Computed values

compound & symmetry & case & functional & remark & result \\
\hline
Be-doped GaSb (F-43m, 2.7×10²⁰ cm⁻³, 1.56% of Ga sites substituted) & - & periodic array of neutral dopants, at the undoped r2SCAN+rVV10 lattice, no spin-orbit coupling & r2SCAN & not checked against measurements & EV − EF (undoped host with the same number of holes in jellium) 0.163 eV \\
a rearranged form of bare β-Si3N4(0001), after replacing 1.3 N per nm² by 3 F each & - & 1.50 nm² cell & r²SCAN+rVV10 & a rebuilt layer, which a real surface needn't reach & number of back bonds broken in the simulation cell 5 \\
alpha-quartz SiO2 & P3221 & As on Si's site next to Sn on Si's site, charge 0, spin 1/2, about C1 symmetry, nucleus: O with 1 Si at 1.63 Å and 1 As at 1.75 Å, 1.75 Å from the atom with the most spin & r²SCAN on HSE06 geometries & this charge is never the stable one; in a test radical the isotropic part was over 25% off the all-electron value & isotropic hyperfine parameter a for ¹⁷O -41.4 MHz; anisotropic part b of the ¹⁷O hyperfine interaction (A∥ = a_iso + 2b) -9.86 MHz \\
the aqueous cleavage of the Si-Si bond of Si(SiH3)(OH)2-SiH3 (a cluster model of silicon) by HF2⁻ & - & no further explicit waters, etchant at 1 mol/L, associative path & r²SCAN-D4/SMD//B3LYP-D4 & this method missed its lab check; with so few waters the barrier may be far off & Gibbs energy of activation at 25 °C taken as the largest increase from the reactants or any preceding minimum 45.0 kJ mol⁻¹; lg(k/s⁻¹) per bond from Eyring theory at 25 °C and c(etchant) = 1 mol/L 4.9 \\
4H-silicon carbide & - & titanium-for-silicon substitution complexed with a vacant carbon site, in its lowest form at each charge & HSE06 & the spin is unsure; not checked against measurements & (0/+) CTL above the VBM 1.32 eV; rate of change with pressure of ET − EV for the (+1/0) level -3 meV/GPa; pressure coefficient of EC − ε(+1/0) 6 meV/GPa \\
gas-phase TS for protolytic formation of Sn(CH3O)3(CH3) from Sn(CH3O)2(CH3)2 and CH3OH with release of CH4 & - & singlet path & ωB97X-D3(BJ) & - & r(H–C) for the bond being formed 1.45 Å; BO_Mayer(H–C) of the forming bond 0.44 \\
the reaction Rh(C2H4)2Cp(g) + 5 HCOOH(g) → Rh(s) + 2 C2H4(g) + 10 CO(g) + 15/2 H2(g) & - & - & ωB97M-V with measured sublimation enthalpies & this method missed its lab check & change in enthalpy on reaction, ΔH, at 298 K 7.01 eV \\
hydroxylated α-Al2O3(0001), with 15.3 bridging OH per nm² & - & band of the rock of CH3 bonded to Si (the 2nd highest in wavenumber of 3 such; 2 modes per cell) at the reacting site before the step O-SiMe3* + ZnEt2 → O-ZnEt* + SiMe3Et (earlier: SiMe3(NMe2) binds at O-H and loses NMe2 as HNMe2), 1.4 nm² cell & r²SCAN+rVV10 & such values missed their lab check in r2SCAN+rVV10 & intensity-weighted average harmonic wavenumber 759 cm^-1 \\